{"formula": "Al5InSc6", "sg": "C2/m, No. 12", "case": "Si-on-Al substitution (site 3 of 3), 1 in every 10 substituted", "xc": "r2SCAN", "substitution energy E_sub [eV]": 0.12}
{"formula": "(001)-oriented AlP3Si surface", "sg": "Pnma, No. 62", "case": "thickness t = 12.1 Å", "xc": "HSE06", "theoretical bandgap [eV]": 1.05}
{"formula": "Cu3Mn3Se8", "sg": "R-3m, No. 166", "case": "neutral Cu vacancy (6-fold site), 28-atom supercell", "xc": "HSE06", "cell spin magnetic moment [μ_B]": 15.05, "largest atomic spin magnetic moment [μ_B]": 3.928}
{"formula": "HfS6SnZr", "sg": "R3, No. 146", "xc": "HSE06+D3", "theoretical minimum vertical band gap [eV]": 1.957}
{"formula": "TiNb3CN3", "sg": "R3m", "xc": "r2SCAN", "electronic density of states near the Fermi level (within about 0.2 eV) [states/eV per atom]": 0.334}
{"formula": "O6Ta2V", "sg": "P42/mnm, No. 136", "case": "Ru-on-vanadium substitution, 1 in every 4 substituted", "xc": "HSE12", "remark": "not the ground state", "theoretical maximum bandgap in the neighbourhood of the Fermi energy [eV]": 2.104, "theoretical gap between the highest occupied and lowest unoccupied levels [eV]": 2.104, "cell spin magnetic moment [μ_B]": 9, "largest atomic spin magnetic moment [μ_B]": 2.371}
{"formula": "Ag4AuIn7", "sg": "Amm2, No. 38", "case": "neutral Ag vacancy, 24-atom supercell", "xc": "r2SCAN", "average outward breathing displacement of the defect's nearest neighbours [Å]": -0.082, "maximum host-atom displacement Δr_max [Å]": 0.239}
{"formula": "AlCuMg3PdY3", "sg": "P3, No. 143", "case": "neutral Y vacancy, 27-atom simulation cell, with respect to the elemental phases", "xc": "PET-MAD-S 1.6 (machine-learned potential)", "energy of formation [eV]": 2.68}
{"formula": "S6SnTaTi", "sg": "Cm, No. 8", "case": "atomically thin sheet, 2L", "xc": "rVV10", "cleavage energy [J m-2]": 0.42}
{"formula": "(010)-oriented Ru6Si5Ti surface", "sg": "Cmmm, No. 65", "case": "thickness t = 18.7 Å", "xc": "HSE06", "remark": "doubtful: it includes the strain energy of another functional's geometry", "surface energy σ [J m-2]": 1.81}
{"formula": "AlHf2Si2", "sg": "Immm, No. 71", "xc": "PBEsol", "heat of formation [eV atom⁻¹]": -0.70}
{"formula": "(100)-oriented IrMo3Pt2 surface", "sg": "P2/m, No. 10", "case": "thickness t = 14.6 Å", "xc": "LDA", "remark": "doubtful: it includes the strain energy of another functional's geometry", "surface energy σ [J m-2]": 3.01}
{"formula": "Ag3BrI2", "sg": "Imm2", "case": "(010) surface, 13.5 Å film", "xc": "LDA", "conduction band minimum below the vacuum level [eV]": 4.52}
{"formula": "LaPtAs", "sg": "P63/mmc", "case": "Pb substituting for As, 1 in 12", "xc": "vdW-DF-cx", "remark": "doubtful: it includes the strain energy of another functional's geometry", "substitution energy E_sub [eV]": 2.00}
{"formula": "O6Ti3V", "sg": "Pm, No. 6", "case": "Hf-on-Ti substitution (site 2 of 3), 1 in every 9 substituted", "xc": "r2SCAN", "remark": "doubtful", "electronic density of states near the Fermi level (within about 0.4 eV) [states/eV per atom]": 0.273, "spin polarization near the Fermi level [%]": -33.24, "cell spin magnetic moment [μ_B]": 4.996, "largest atomic spin magnetic moment [μ_B]": 2.071}
{"formula": "I4MgV", "sg": "P2/m, No. 10", "case": "atomically thin sheet, 1-layer-thick film", "xc": "HISS", "total magnetic moment per atom [μ_B/atom]": 0.50}